Within r2SCAN+rVV10, infinite-layer CaCuO₂ is found to have a shear modulus μ of 78.3 GPa and a Young's modulus of 199 GPa.
monoclinic RbP₃O₈ (space group C2) was studied in DD-r2SCANH with spin-orbit coupling, where its offset of the lowest direct gap above the band gap computed with DD-r²SCANH equals 0.02 eV.